DFT results

KBr2Cl (C2/m)
functional: r2SCAN+rVV10
wavenumber of the lowest optical phonon at the Γ point: 26 cm^-1
maximum phonon frequency ω_max at Γ (with NAC): 249 cm^-1

In2S3 (R-3c, No. 167)
functional: derived from perturbation theory for the dielectric response (r2SCAN)
maximum refractive index n over all polarization directions: 2.80
average Born effective charge of In: 3.85 e